First-principles data

1. tungsten trioxide (space group P2_1/c): revTPSS formation energy -1.97 eV per atom [experiment: WO3 (yellow, P21/c): formation enthalpy -200.8 kcal/mol (298 K)]
2. Hg3SeTe2 (space group I-4m2): LDA formation energy -0.15 eV per atom
3. Fe3Co2Ni (space group P4/mmm): PBEsol (remark: doubtful: it includes the strain energy of another functional's geometry) formation energy 0.04 eV per atom
4. WMoN (space group I-4m2): PET-OMAD-S (machine-learned potential) formation energy -0.32 eV per atom
5. Li2GaPTe (space group P4/mmm): PET-OMat-S (machine-learned potential) formation energy -0.48 eV per atom
6. Au2PbSnS5 (space group P3m1): vdW-DF-cx formation energy -0.25 eV per atom
7. L10 NiCu: PBE (remark: doubtful: it includes the strain energy of another functional's geometry) formation energy 0.08 eV per atom
8. HfSnSe4 (space group Cmmm): LDA formation energy -0.65 eV per atom
9. MnSnNBi (space group P3m1): r2SCAN (remark: not the ground state; doubtful: it includes the strain energy of another functional's geometry) formation energy 0.16 eV per atom
10. MgAgCu (space group Imma): AM05 (remark: doubtful: it includes the strain energy of another functional's geometry) formation energy -0.08 eV per atom
11. CdZnSSe (space group P3m1): RPBE formation energy -0.61 eV per atom
12. TiRuO3 (space group R3c): LDA (remark: doubtful: it includes the strain energy of another functional's geometry) formation energy -2.35 eV per atom
13. 1T-platinum ditelluride: PBE+D3(BJ) formation energy -0.40 eV per atom [experiment: formation enthalpy -14 kcal/mol (298 K)]
14. W2SO9 (space group P4/mmm): LDA (remark: doubtful: it includes the strain energy of another functional's geometry) formation energy -1.82 eV per atom
15. MoCo2 (space group Fd-3m): r2SCAN (remark: doubtful: it includes the strain energy of another functional's geometry) formation energy 0.06 eV per atom
16. Ca5Sm2Fe4Sn13 (space group P4/m): PBE formation energy -0.38 eV per atom
17. K3Ta2NbS9 (space group P4/mmm): PBEsol formation energy -1.03 eV per atom
18. Fe3Rh (space group R-3m): LDA formation energy 0.12 eV per atom
19. MgGa2As2 (space group Cmmm): PET-OMAD-S (machine-learned potential) formation energy 0.10 eV per atom
20. SrMnAsBi (space group I4/mmm): r2SCAN (remark: doubtful: it includes the strain energy of another functional's geometry) formation energy -0.82 eV per atom
21. ZrTaC2 (space group R-3m): vdW-DF-cx (remark: doubtful: it includes the strain energy of another functional's geometry) formation energy -0.89 eV per atom
22. LaYCo4Cd4As4 (space group Pm): r2SCAN (remark: doubtful: it includes the strain energy of another functional's geometry) formation energy -0.22 eV per atom
23. Cd3STe2 (space group P-3m1): PBEsol formation energy -0.31 eV per atom
24. ordered InP0.25Sb0.75 (space group P3m1): PBE (remark: doubtful: it includes the strain energy of another functional's geometry) formation energy -0.11 eV per atom
25. W3Re (space group R-3m): vdW-DF-C09 (remark: doubtful: it includes the strain energy of another functional's geometry) formation energy 0.05 eV per atom
26. ordered SnSe0.25Te1.75 (space group P3m1): rev-vdW-DF2 formation energy -0.07 eV per atom
27. AuAg9In2 (space group Cmmm): r2SCAN formation energy -0.05 eV per atom
28. ordered Mo0.25W0.75 (space group Ama2): optB88-vdW formation energy 0.10 eV per atom
29. BaPb2Ti3O9 (space group Cmmm): PBEsol formation energy -2.67 eV per atom
30. TlGeI3 (space group Cmcm): LDA formation energy -0.73 eV per atom
31. In2Ge2O5 (space group P-3m1): SevenNet-l3i5 (machine-learned potential) (remark: doubtful: it includes the strain energy of another functional's geometry) formation energy -1.04 eV per atom
32. 2H-silicon carbide, from an initial WZ structure: PBE (remark: doubtful: it includes the strain energy of another functional's geometry) formation energy -0.27 eV per atom [experiment: SiC (phase not stated): formation enthalpy -65.3 kJ/mol (298 K, marked uncertain)]